DFT results

With RPBE on r2SCAN geometries, we obtain for one impact of a neutral 5 eV Cl atom on (100) surface of silicon, initially bare with p(2×2) buckled dimers, after addition of 13.5 fluorine atoms per square nanometer (incident along the normal, aimed at a point 0.1 Å from the highest Si atom, on a line that passes 1.30 Å from F 0.8 Å above the top and 1.50 Å from F 0.6 Å above the top, slab at 0 K) (remark: not checked against measurements; one trajectory, not a mean) a lasting energy change of the relaxed slab holding the Cl and whatever left it, at rest, relative to the untouched slab and the free projectile of -1.79 eV.